r²SCAN on HSE06 geometries predicts that Al_La–V_O in hexagonal La2O3 (charge -2, spin 1, on the O site with 4 La at a mean 2.39 Å, about C1 symmetry, nucleus: La with 7 O at 2.31 to 2.75 Å, 8.73 Å from the atom with the most spin) (remark: hardly checked against measurements for such a metal; the ground state is unsure; probably depends on the cell's size; the orbital term is left out, and may be large; the isotropic part lacks core polarization) has an isotropic ¹³⁹La hyperfine coupling a of 12.5 MHz and an axial ¹³⁹La hyperfine coupling b (A∥ = a + 2b) of -0.28 MHz.